DFT results

compound & space group & functional & result \\
\hline
Pt$_2$Rb & Fd$\bar{3}$m & r2SCAN & V/N 20.5 Å3/atom \\
CsScI3 & P63/mmc & r2SCAN+rVV10 & density 4.66 g/cm3; decomposition energy ΔE$_d$ (compound minus competing phases) -13 meV per atom \\
hexagonal InNi$_2$ & P6$_3$/mmc & r2SCAN & ΔH$_f$ -0.01 eV atom⁻¹ \\
KHCl$_2$ & Pnnm & r2SCAN+rVV10 & magnetization M 0.00 μ_B/atom \\